Simulation summary

Task: estimate the r2SCAN result for Th$_2$CuC$_2$ (space group I4/mmm).
Answer: reflectance at 450 nm 39 %, reflectance at 550 nm 40 %, reflectance at 633 nm 41 % and reflectance at 650 nm 41 %

Q: What does r2SCAN give for PdAg$_7$ (space group Fm$\bar{3}$m)?
A: The absorption cross section per unit volume of a small sphere in water from 400 to 700 nm is 36 μm²/μm³ and the absorption cross section per unit volume of a small sphere in water from 700 to 1350 nm is 1.7 μm²/μm³.

Task: estimate the r2SCAN result for YMgHg$_2$ (space group Fm$\bar{3}$m).
Answer: reflectance at 450 nm 58 %, reflectance at 550 nm 66 %, reflectance at 633 nm 67 % and reflectance at 650 nm 67 %

Q: What does r2SCAN give for MnPt5As (space group P4/mmm)?
A: The perceptual lightness L* is 83, the CIELAB a* is 0.00, the yellowness (b*) is 2 and the colour coordinate C* (CIELAB) is 2.

Q: What does r2SCAN give for La$_2$NiIrB$_2$N$_2$ (space group P$\bar{4}$m2)?
A: The 5d orbital population per Ir atom (occupied states) is 7.8, the normalized first moment of the occupied Ir 5d projected density of states about E$_F$ is -3.79 eV, the 2p orbital population per B atom (occupied states) is 2.2, the normalized first moment of the occupied B 2p projected density of states about E$_F$ is -4.85 eV, the 2p orbital population per N atom (occupied states) is 3.9 and the normalized first moment of the occupied N 2p projected density of states about E$_F$ is -4.08 eV.

Q: What does r2SCAN give for Ca2IrGa7 (space group P-4m2)?
A: The smallest gallium–gallium separation d$_{min}$ is 2.49 Å, the Ir–Ga nearest-neighbor distance is 2.53 Å and the Ca–Ga nearest-neighbor distance is 3.16 Å.

Task: estimate the r²SCAN shifted to the HSE06 gap result for CsBrO3 (space group R3m).
Answer: ordinary refractive index at 589 nm 1.82 and RI at 589 nm (along c) 1.62
Measurements on it find a refractive index of 1.608 (hexagonal, at 589 nm, in the basal plane) and a refractive index of 1.601 (hexagonal, at 589 nm, along c).

Q: What does r2SCAN give for EuAcPd4 (space group F-43m)?
A: The Fermi-level density of states g(E$_F$) in the presence of SOC is 0.80 per eV per atom.

Task: estimate the r2SCAN result for the Mössbauer signal from 99Ru nuclei in Sc$_6$RuP$_2$ (space group P$\bar{6}$2m).
Answer: isomer shift (IS) at the Ru site relative to Ru metal 0.32 mm/s, Ru Mössbauer quadrupole coupling constant e²qQ 0.70 mm/s, electric field gradient V$_{zz}$ at Ru 9.03 ×10²¹ V/m² and Ru quadrupolar asymmetry parameter η$_Q$ 0.00

Q: What does r2SCAN give for CaAu$_2$Ge (space group Cmcm)?
A: The perceptual lightness L* is 75, the CIELAB a* is -2, the yellowness (b*) is -6 and the colour coordinate C* (CIELAB) is 7.

Task: estimate the r2SCAN result for HoP2Ru2 (space group I4/mmm).
Answer: reflectance at 450 nm 40 %, reflectance at 550 nm 45 %, reflectance at 633 nm 47 % and reflectance at 650 nm 47 %

Q: What does r2SCAN give for Ti4CAs2P (space group P-3m1)?
A: The volume is 14.7 Å3/atom.